First-principles data

RPBE on rescaled PBEsol geometries run on Rh [Fm-3m], (221) surface, unreconstructed, vicinal to (111) (remark: not checked against measurements) finished: workfunction = 4.65 eV [expt.: Rh (fcc, Fm-3m): work function = 4.8 eV (photoelectric)]
rev-vdW-DF2 run on Ni₂Al₃ (0001) [P-3m1], outer planes as cut: Al/Al/Ni/Al at depths of 0.0/1.4/2.5/3.2 Å, axes: 4.0 × 4.0 × 4.9 Å (remark: not checked against measurements) finished: workfunction = 4.54 eV
r2SCAN+rVV10//rev-vdW-DF2 run on ScSi (021) [Cmcm], outer planes as cut: Sc/Si/Si/Sc at depths of 0.0/1.1/1.6/2.8 Å, axes: 4.0 × 9.9 × 3.7 Å (remark: not checked against measurements) finished: workfunction = 2.39 eV
RPBE//rev-vdW-DF2 run on TiSi2 [Fddd], (113) surface, outer planes as cut: Si/Ti/Ti/Si at depths of 0.0/0.2/0.8/1.0 Å, axes: 4.8 × 8.3 × 8.5 Å (remark: not checked against measurements; the surface reconstructs far from this termination) finished: workfunction = 3.97 eV [expt.: TiSi2 (Fddd): work function = 3.95 eV]